Simulation summary

Formula, System, Theory, Remark, O K-edge absorption onset at a cross section of 0.25 Mb [eV], Normalized first moment of the O K-edge XAS spectrum over 528–548 eV [eV], O K-edge XANES peak energy (peak 1 of 3) [eV], O K-edge absorption peak energy (2nd of 3 peaks) [eV], O K-edge photoabsorption peak location (no. 3 of 3) [eV]
amorphous InGaZnO4, "O atom (neighbours Ga at 1.87 Å (which has 4 O), Zn at 1.94 Å (5 O), Zn at 2.07 Å (4 O)), defect-free, quenched sample 5, 1 eV broadening, energy scale calibrated to ZnO's measured peak", r2SCAN with a full core hole, such values missed their lab check; a learned potential made the glass, 531.84, 538.68, 534.2, 541.1, 545.1